Calculated properties

compound & space group & system & theory & remark & result \\
\hline
hcp nickel & - & substitutional Pd atom (Pd$_\text{Ni}$), 1/36 substitution & PET-OMat-S (machine-learned potential) & - & substitution energy 0.25 eV \\
Ag$_{3}$In & P6$_{3}$/mmc & - & r²SCAN+SOC & doubtful & D(E) averaged from about 0.4 eV below to about 0.4 eV above E$_{F}$ 0.307 states/eV per atom \\
NbWS2Te2 & - & sheet & r2SCAN meta-GGA & - & a-axis length 3.422 Å; lattice parameter b 5.926 Å; distance between the outermost atomic planes 3.937 Å \\
Fe$_{3}$Al$_{2}$ & Fdd2 & - & PBEsol+DMFT & - & maximum dynamically screened moment of a d shell in the paramagnetic state 1.314 μ_B; largest instantaneous d-shell magnetic moment 2.090 μ_B; quasi-particle mass in units of the bare band mass 2.923 \\
Ni$_{2}$Pt$_{2}$Ag$_{5}$ & Immm & - & PBEsol+DMFT & - & maximum dynamically screened moment of a d shell in the paramagnetic state 0.541 μ_B; largest instantaneous d-shell magnetic moment 1.036 μ_B; quasi-particle mass in units of the bare band mass 2.298 \\
Ca$_{2}$MgS$_{3}$ & P$\bar{3}$m1 & - & r2SCAN meta-GGA & - & formation energy per atom -2.19 eV per atom \\
BaPbMgF6 & Cmcm & - & HSE06 hybrid DFT & - & calculated E$_{gap}$ 6.58 eV \\
InGaAlP$_{3}$ & Pm & Ge substitutional on Ga (Ge$_\text{Ga}$) (site 1 of 2), 1/4 substitution & r2SCAN meta-GGA & - & a-axis length 6.910 Å; lattice parameter b 3.984 Å; c-axis length 9.686 Å; average distance from the dopant site to its 4 nearest neighbors 2.445 Å; lattice volume change on a per-atom basis 0.712 % \\
Co$_{2}$ZrSi$_{2}$ & I4/mmm & - & DFT-LDA & - & D(E) averaged from about 0.4 eV below to about 0.4 eV above E$_{F}$ 0.554 states/eV per atom \\
(100) Au$_{4}$Ag$_{3}$Sn$_{2}$ surface & C2/m & 13.1 Å thick film & GGA-PBEsol & - & γ$_{surf}$ 0.83 J/m^2 \\
Y$_{2}$Pt$_{4}$ZnGa$_{3}$ & C222 & In substitutional on Ga (In$_\text{Ga}$) (8-fold site), 1/9 substitution & r2SCAN meta-GGA & - & D(E) averaged from about 0.4 eV below to about 0.4 eV above E$_{F}$ 0.442 states/eV per atom \\
Y$_{2}$Cu$_{2}$O$_{5}$ & C2/m & - & vdW-DF3-opt2 & - & D(E) averaged from about 0.2 eV below to about 0.2 eV above E$_{F}$ 0.294 states/eV per atom \\
cubic niobium carbide & - & - & LAK & - & D(E) averaged from about 0.4 eV below to about 0.4 eV above E$_{F}$ 0.350 states/eV per atom \\
KOsOBr$_{4}$ & - & Na substitutional on K (Na$_\text{K}$) in a sheet, 1/4 substitution & r2SCAN meta-GGA & - & work function Φ 6.54 eV \\
Au2BrI & - & Zn substituting for Au in a sheet, 12.5% Zn & HSE06 hybrid DFT & doubtful & work function Φ 4.40 eV \\
Zr5BN4 & I4/m & neutral N vacancy, 30-atom cell, from the pure elements & PET-MAD-S 1.6 (machine-learned potential) & - & ΔE$_{f}$ 3.50 eV \\
GaAl6P7 & R3 & neutral Cu interstitial, 28-atom cell, from the pure elements & r2SCAN meta-GGA & - & ΔE$_{f}$ 2.20 eV \\
(100) copper germanium sulfide surface & Imm2 & 7.5 Å thick film & r2SCAN meta-GGA & - & γ$_{surf}$ 0.40 J/m^2 \\
Cr2AlC & R-3m & (11-20) surface, 8.4 Å film & DFT-LDA & - & work function Φ 3.93 eV \\
Nb$_{5}$W$_{4}$Al & P4/mmm & - & r2SCAN meta-GGA & - & a-axis length 3.271 Å; c-axis length 15.72 Å \\
Cd$_{6}$Te$_{5}$Se & I222 & - & MACE-MPA-0 (machine-learned potential) & - & formation energy per atom -0.40 eV per atom \\
(11$\bar{2}$0) ScInO surface & R$\bar{3}$m & 10.3 Å thick film & r2SCAN meta-GGA & - & D(E) averaged from about 0.2 eV below to about 0.2 eV above E$_{F}$ 0.300 states/eV per atom \\
Ba3Ta2TiO9 & P-3m1 & Cl substituting for O (next to 2 Ta), 1 in 27 & TM & - & D(E) averaged from about 0.4 eV below to about 0.4 eV above E$_{F}$ 0.268 states/eV per atom \\
Pd$_{3}$In$_{7}$ & Im$\bar{3}$m & Hf substitutional on In (Hf$_\text{In}$) (7-fold site), 1/28 substitution & GGA-PBEsol & - & D(E) averaged from about 0.4 eV below to about 0.4 eV above E$_{F}$ 0.262 states/eV per atom \\